Calculated properties

## Zr3SnO8 in Pmmm
r2SCAN meta-GGA results
mean electron effective mass: 0.46 electron masses

## Ba<sub>3</sub>MgCd<sub>5</sub>As<sub>6</sub> in P31m
HSE06 with spin-orbit coupling where it matters, over all directions results
mean electron effective mass: 0.13 electron masses